crystal; symmetry; case; theory; remark; volume [Å³ per atom]
rhombohedral NaHgAs3O6; R3; -; DFT (PBEsol); -; 18.7
ZrTiH4; C2/m; -; MACE-MPA-0 (machine-learned potential); doubtful; 8.3
trigonal ordered MoSe1.5Te0.5; P3m1; +1.2% (0001) biaxial strain; PET-OMAD-S+D3(BJ) (machine-learned potential); -; 20.0
rhombohedral ordered CoGe0.25Si0.75; R3; -; GFN1-xTB (tight binding); -; 11.6